Simulation summary

Calculations on an O atom (neighbours Ga at 1.84 Å (which has 4 O), Zn at 2.02 Å (4 O), In at 2.09 Å (6 O)) in amorphous InGaZnO4 of low density (4.75 g/cm³) (defect-free, quenched sample 3) with r2SCAN ΔSCF (remark: not checked against measurements; a learned potential made the glass) yield a core-electron binding energy shift ΔCEBE of O 1s from the O mean in the defect-free film of -0.20 eV.
Calculations on an O atom (in a molecule with no bond to the surface; bonded to C; accepting an H bond from O) of intact adsorbed CF3COOH on amorphous SiO2 with 4.1 OH per nm² (coverage 0.69 per nm²) with HSE06 ΔSCF on r2SCAN+rVV10 geometries (remark: not checked against measurements; one small patch, and a learned potential made the glass; the surface is metastable, as it has a lower form) yield an EB(O 1s) − EB(O 1s, O bonded to C in CF3COOH gas) of -0.71 eV.